We ran HSE06@PBE on GaAl2BN4 in I-42m (+1.6% biaxial strain in the (100) plane) and found that its theoretical band-gap energy is 4.30 eV.

When Zr$_{3}$HfN$_{4}$ in P4/mmm, No. 123 is calculated with r²SCAN, the ΔE$_{f}$ is -1.93 eV per atom.

When Al$_{2}$Zr$_{4}$CN in P$\bar{3}$m1, No. 164 is calculated with GGA-PBEsol, the frequency of the lowest Γ-point optical mode (negative values denote imaginary frequencies) is 72.51 cm⁻¹, the ρ$_{ph}$(300 K) in the ab plane is 30.15 μΩ cm, the c-axis resistivity due to electron-phonon scattering at room temperature is 49.74 μΩ cm, the λ is 0.408 and the electron mean free path (EMFP) at room temperature is 7.059 nm.

We ran GGA-PBE on hcp Mg in P63/mmc and found that its near-Fermi-level density of states (DOS, window half-width ≈ 0.4 eV) is 0.411 states/eV per atom.